S diffusion along the coincidence interface of Mo(001) with TiN(001), 8:9 supercell match, relative rotation 45°, with the strain (-0.7% and -0.7%) applied to TiN by r2SCAN meta-GGA (remark: this method missed its lab check; an idealized interface) => ΔE$_{sub}$ of S relative to the most stable S state there 0.00 eV, energy difference between the substitutional S–vacancy pair on Mo sites and the most stable state of S there 0.18 eV, ΔE$_{int}$ for S (interstitial or interstitialcy, relative to the most stable S state there) 0.57 eV